## Hg3SrF8 in Pm-3m, No. 221
r2SCAN results
remark: doubtful: the cell and its end members may not have kept one structure
SrF2–HgF2 mixing energy (Fm-3m endmembers as reference): 6.516 meV per atom